Simulation summary

When Al(dmap)Cl2 adsorbed on Al-terminated Ni2Al3(10-11) (dmap: 1-dimethylamino-2-propoxide) is calculated with optB88-vdW//rev-vdW-DF2 (remark: the same calculation in rev-vdW-DF2 missed its lab check), the adsorption energy (negative if bound) is -2.20 eV and the formation energy (against Al(s), CH4(g), H2O(g), NH3(g), HCl(g) and H2(g)) is -2.07 eV.
We ran DD-r²SCAN + one-dimensional multiphonon theory with HSE06 coupling on an arsenic-on-gallium antisite next to a vacancy on the gallium sublattice in ZB GaAs (spin state with total moment 0 μB for defect charge -1 and 1 μB for defect charge -2) (remark: such values missed their lab check badly, and real capture can be far faster) and found that its direct multiphonon capture cross-section at 300 K (electron capture at charge -1) is 6.6e-15 cm².
We ran DFT-r2SCAN on an ordered alloy with W on 1 of 16 Mo sites in Mo (Im-3m) (neutral Mo15W cell of symmetry Pm-3m, in tension along [100], other stresses relaxed) and found that its true tensile stress (at 15% tensile strain) is 30.8 GPa.
When cyclo[C(CHO)CHCHCHCH]* + O* → cyclo[C(CO)CHCHCHCH]* + OH* on Pt(111) is calculated with harmonic transition-state theory on rev-vdW-DF2 (remark: this method missed its lab check on barriers), the log10 of the forward rate constant in s⁻¹ (200 °C, per site at unit coverages) is 0.6, the log10 of the forward rate constant in s⁻¹ (300 °C, per site at unit coverages) is 2.8, the log10 of the forward rate constant in s⁻¹ (400 °C, per site at unit coverages) is 4.4 and the log10 of the backward rate constant in s⁻¹ (300 °C, per site at unit coverages) is -1.8.